First-principles data

Task: estimate the r2SCAN result for Hf3AlB8 in P6/mmm, #191.
Answer: average volume of hafnium atoms by Bader partitioning 11.5 Å^3, average volume of aluminum atoms by Bader partitioning 4.3 Å^3 and average volume of boron atoms by Bader partitioning 9.5 Å^3

Q: What does r2SCAN give for Mn2S3 (manganese(III) sulfide) in R-3, #148?
A: The average volume of manganese atoms by Bader partitioning is 9.9 Å^3 and the average volume of sulfur atoms by Bader partitioning is 24.1 Å^3.

Task: estimate the r2SCAN result for KTlZrF6 in P-31c, #163.
Answer: average volume of potassium atoms by Bader partitioning 20.6 Å^3, average volume of thallium atoms by Bader partitioning 33.5 Å^3, average volume of zirconium atoms by Bader partitioning 9.9 Å^3 and average volume of fluorine atoms by Bader partitioning 18.3 Å^3

Task: estimate the r²SCAN+rVV10 result for PdTiSe2 in C2/m, #12.
Answer: average volume of palladium atoms by Bader partitioning 19.7 Å^3, average volume of titanium atoms by Bader partitioning 10.4 Å^3 and average volume of selenium atoms by Bader partitioning 28.4 Å^3